r2SCAN predicts that Mg2CdZnS4 (R3m, rhombohedral) (remark: without LO-TO splitting) has a highest zone-center phonon of 376 cm⁻¹. HSE06 gives AgY2AsTe2 (I-4m2) a lowest optical phonon at the zone centre (negative if imaginary) of 24.41 cm⁻¹. PBEsol gives hcp Ru (P63/mmc) (+3% uniaxial strain along [0001], other dimensions held) a lowest optical phonon at the zone centre (negative if imaginary) of 183.9 cm⁻¹. r2SCAN gives Rb3Br2Cl (Cmcm, orthorhombic) an electron effective mass of 0.40 electron masses. WC gives Mo4ZrN4 (I4/m, tetragonal) a calculated band gap of 0.00 eV. WC predicts that PtZn3 (P-6m2) has a density of states within about 0.2 eV of the Fermi level of 0.371 states/eV per atom and a mean Fermi velocity of 7.495 10⁵ m/s. r²SCAN+rVV10 gives CdPtSn2O6 (Cmmm, orthorhombic) (pressure: 6 GPa) a density of states within about 0.2 eV of the Fermi level of 0.057 states/eV per atom. HSE06 gives AlGaN2 (Cm, monoclinic) (remark: doubtful: it includes the strain energy of another functional's geometry) an energy of mixing from AlN and GaN in the P63mc structure of 5.378 meV/atom.